We ran DD-PBE0 on HfTi3Si2C6 (P3m1) (-0.75% biaxial strain in the (0001) plane) and found that its theoretical energy band gap is 1.03 eV.

We ran HSE06 on Zr6C2N (P-31m) and found that its theoretical energy band gap is 0.00 eV.

We ran TASK on AgInTe2 (I-42d) and found that its theoretical energy band gap is 0.96 eV. When it is measured, the band gap is 0.96 eV (chalcopyrite).

When HfZr<sub>2</sub>Se<sub>3</sub>S<sub>3</sub> (P1, #1) is calculated with rVV10, the theoretical energy band gap is 0.54 eV.

When Sr<sub>2</sub>CoZnO<sub>2</sub>Se<sub>2</sub> (P3m1, #156) is calculated with HLE17 (remark: not the ground state), the theoretical energy band gap is 1.39 eV.

We ran HSE06 on Na<sub>2</sub>HgTe<sub>2</sub> (I4/mmm, #139) and found that its theoretical energy band gap is 1.64 eV.

When TiPt<sub>3</sub> (I4/mmm, #139) is calculated with PBEsol+DMFT, the theoretical energy band gap is 0.00 eV.

When TiRu<sub>5</sub>Si<sub>4</sub> (P4/mmm, #123) is calculated with LDA, the theoretical energy band gap is 0.00 eV.

When InAl<sub>5</sub>N<sub>4</sub>P<sub>2</sub> (P3m1, #156) is calculated with rev-vdW-DF2, the theoretical energy band gap is 0.00 eV.

When In<sub>3</sub>P<sub>2</sub>As (P6<sub>3</sub>mc, #186) is calculated with RS-DDH, the theoretical energy band gap is 0.84 eV.

When Ti3VC2Si2 (P3m1) is calculated with r2SCAN+rVV10, the theoretical energy band gap is 0.00 eV.

We ran PBEsol+SOC on wurtzite cadmium(II) selenide (P6<sub>3</sub>mc, #186) (shear strain of +1.12% between the [1-100] and [0001] directions) and found that its theoretical energy band gap is 0.37 eV. Measurements on unstrained CdSe (P63mc) find a band gap of 1.7 eV (300 K).